Simulation summary

According to r2SCAN, SrAl₂ThO₆ in Cmcm, orthorhombic has a formation energy per atom of -3.55 eV atom⁻¹.

According to r2SCAN, KB3CN2 in Amm2 has a cell volume per atom of 13.0 Å^3/atom.

At the r2SCAN level, Ti3Co4Be7Si in Fm-3m shows a shear elastic modulus of 112 GPa and a Young's modulus E of 277 GPa.

At the r2SCAN level, ZnIn2GeN4 in Pna21 shows a formation energy per atom of -0.19 eV atom⁻¹.

At the r2SCAN level, TiAs (titanium arsenide) in P6₃/mmc, hexagonal (remark: the magnetic order is undecided) shows a largest atom-resolved magnetic moment of 0.20 Bohr magnetons, a Js of 0.00 T, a magnitude of the spin polarization at the Fermi level of 0.00 % and an energy of the lowest non-ferromagnetic order relative to the ferromagnetic state of 0.0 meV per magnetic atom.

At the r2SCAN level, K₂HgSiO₄ in I4̄, tetragonal shows a cell volume per atom of 15.9 Å^3/atom.

At the r2SCAN level, a (0001) slab of Nb₂O₃ (niobium(III) oxide) in R3̄c, rhombohedral shows a work function of 3.61 eV.

At the r2SCAN level, the (101) surface of LuAgSe2 in Pnma (remark: perhaps lowered by a distortion) shows a surface formation energy of 0.47 J/m^2.